Calculated properties

compound; symmetry; case; functional; remark; result; measured
Zr2Ni2Sn; Cmmm, No. 65; -; DFT-HSE06; without LO-TO splitting; highest optical phonon frequency at Γ 250 1/cm; -
NbNiCuIn; F-43m; -; HSEsol; -; theoretical band-gap energy 0.00 eV; -
AuPt2Zn; I-4m2, No. 119; -; DFT-r2SCAN; "doubtful: differences from other cells or methods may come from unequal k-meshes, smearings or other settings; without LO-TO splitting"; highest optical phonon frequency at Γ 173 1/cm; -
HfSn3Zr4N2; Fmmm, No. 69; -; HSE03; -; electronic DOS in a window of about ±0.2 eV centered on the Fermi energy 0.616 states/eV per atom; -
LiThNS; R-3m; -; PET-MAD-S 1.6 (machine-learned potential); -; bulk modulus B 85 GPa; -
KLi2Sb; Amm2, No. 38; -; DFT-PBEsol; without LO-TO splitting; highest optical phonon frequency at Γ 432 1/cm; -
In3GaPSb3; Pm; +3% shear strain between [001] and [010]; DFT-PBEsol; without LO-TO splitting; highest optical phonon frequency at Γ 283 1/cm; -
PbWO3; Pm-3m, No. 221; -; PET-MAD-S 1.6 (machine-learned potential); -; lowest zone-center optical phonon frequency (negative if imaginary) 52.08 1/cm; -
TiVNi; I4mm, No. 107; -; DFT-PBEsol; -; "ρ_0λ averaged over transport directions 8.001 10⁻¹⁶ Ω m²; basal-plane ρλ 7.788 10⁻¹⁶ Ω m²; out-of-plane (c-axis) ρλ product 8.464 10⁻¹⁶ Ω m²; ν_H 0.379; isotropic aggregate V_P 5.912 km s⁻¹; transverse acoustic velocity v_T in polycrystalline form 2.607 km s⁻¹"; -
A15 V3Au; Pm-3n, No. 223; +2.4% biaxial strain in the (001) plane, other dimensions held; DFT-HSE06; -; theoretical band-gap energy 0.00 eV; unstrained V3Au (A15, Pm-3n): band gap = 0 eV (a metal, no gap)
In2Al2P3Sb; R3m, No. 160; -; DFT-PBEsol; -; cell volume per atom 24.9 Å³/atom; -
Co4RuWSi4; Cmmm, No. 65; -; DFT-PBEsol; -; "transverse acoustic velocity v_T in polycrystalline form 2.429 km s⁻¹; elastic Debye temperature θ_D 356.5 K"; -
MgPtH4; Immm, No. 71; -; DFT-PBEsol; -; "electronic DOS in a window of about ±0.2 eV centered on the Fermi energy 0.011 states/eV per atom; VRH shear modulus G 24.38 GPa; Hill-averaged Young's modulus 61.21 GPa; ν_H 0.256; isotropic aggregate V_P 3.376 km s⁻¹; transverse acoustic velocity v_T in polycrystalline form 1.935 km s⁻¹"; -
Ga2SSe2; Cm, No. 8; -; DFT-r2SCAN; without LO-TO splitting; highest optical phonon frequency at Γ 332 1/cm; -
Ba3SrMg2S6; Cm, No. 8; -; DFT-r2SCAN; -; mean bond length between the Mg site and its 6 nearest neighbours 2.826 Å; -
Mg4PdAl; I422, No. 97; -; DFT-r2SCAN; without LO-TO splitting; highest optical phonon frequency at Γ 332 1/cm; -
Mg2PbSiSb4; I-4, No. 82; +1.6% biaxial strain in the (001) plane, other dimensions held; PET-MAD-S 1.6+D3(BJ) (machine-learned potential); without LO-TO splitting; highest optical phonon frequency at Γ 320 1/cm; -
ZrScRh10; C2/m, No. 12; -2.25% uniaxial strain along [100], other dimensions held; PET-OMAD-S (machine-learned potential); without LO-TO splitting; highest optical phonon frequency at Γ 271 1/cm; -
Lu2NBi; P4/nmm, No. 129; -; DFT-r2SCAN; -; formation energy per atom -1.44 eV per atom; -
Zr3NiO; Cmcm, No. 63; +2% biaxial strain in the (001) plane; DFT-PBEsol; -; theoretical band-gap energy 0.00 eV; -
Ru2GaAl; Fm-3m, No. 225; -; DFT-PBEsol; -; bulk resistivity at room temperature 8.9 μΩ cm; -
LaIrCuZn; R3m, No. 160; on the lattice of SrIrCuZn; DFT (LDA); -; "electronic DOS in a window of about ±0.2 eV centered on the Fermi energy 0.512 states/eV per atom; Fermi velocity averaged over the Fermi surface 4.209 10⁵ m/s"; -
Ag5Se; P-62m, No. 189; -; DFT-PBEsol; -; formation energy per atom 0.02 eV per atom; -
CaYIrRh3; R3m; -; mBEEF; -; cell volume per atom 17.4 Å³/atom; -